compound, symmetry, method, remark, energy of formation [eV per atom]
MoReS2Se2, P-6m2, DFT-PBE, doubtful: it includes the strain energy of another functional's geometry, -0.45
BaMg2Bi2, "P-3m1, no. 164", WC, doubtful: it includes the strain energy of another functional's geometry, -0.66
BaHoVO4, "Aem2, no. 39", PBE+U, -, -3.15
Sn3GeS2Se6, "P-3m1, no. 164", PET-OMat-S+D3(BJ) (machine-learned potential), -, -0.35
Al2TaNbO8, "Cm, no. 8", DFT-PBE, doubtful: it includes the strain energy of another functional's geometry, -2.91
Sb2SeTe2, "R3m, no. 160", DFT (LDA), doubtful: it includes the strain energy of another functional's geometry, -0.15
GaBAsSb, "R3m, no. 160", DFT-PBE, -, 0.06
ordered Mg0.5Cd0.5Te, "P-4m2, no. 115", r²SCAN+D3(BJ), -, -0.78
ReMoO6, "Amm2, no. 38", revTPSS, doubtful: it includes the strain energy of another functional's geometry, -1.54
ZnGa2S4, "I-42m, no. 121", PBE+D3(BJ), -, -0.82
CdPtGe2O4, "Cm, no. 8", r²SCAN+rVV10, doubtful: it includes the strain energy of another functional's geometry, -0.92
ordered Ga0.8Al0.2Sb, "Imm2, no. 44", PET-OMAD-S (machine-learned potential), -, -0.12
BaHfNi4Al6, "P6/mmm, no. 191", DFT-PBEsol, -, -0.36
TiVSi4, "Amm2, no. 38", DFT-PBE, -, -0.41
Mg3Sc3Tl2, "Amm2, no. 38", DFT (LDA), -, -0.21
Ag6STeI2, C2, DFT-r2SCAN, doubtful: it includes the strain energy of another functional's geometry, -0.19